Calculations on Li5O(BO3) (P1) with DFT (r2SCAN) yield a theoretical band gap of 5.03 eV.
With DFT (r2SCAN), we obtain for Na₂HgIn (F-43m) a theoretical band gap of 0.00 eV.
Calculations on VReB₂ (I4₁md) with DFT (PBE) yield a theoretical band gap of 0.00 eV.
With DFT (r2SCAN), we obtain for Zn₃Sn₂ON₄ (Cc) a theoretical band gap of 0.42 eV.
Calculations on Mn(NH₂)₂ (Ibam) with DFT (r2SCAN) yield a theoretical band gap of 2.22 eV.
With hybrid DFT (HSE06), we obtain for La₂CdS₂I₄ (R-3m) a theoretical band gap of 2.92 eV.
Calculations on V3Cr2B12 (P6/mmm) with DFT (r2SCAN) yield a theoretical band gap of 0.00 eV.
Calculations on CsO₃ (cesium ozonide) (P2₁/m) with DFT (r2SCAN) yield a theoretical band gap of 1.62 eV.